First-principles data

LaAuAl3 [I4mm, no. 107] | SevenNet-0 (machine-learned potential) (remark: without LO-TO splitting) | ω_max(Γ) 317 1/cm
Fe2CoNi [P4/mmm, no. 123] | DFT-r2SCAN | magnetic moment per atom 2.12 Bohr magnetons per atom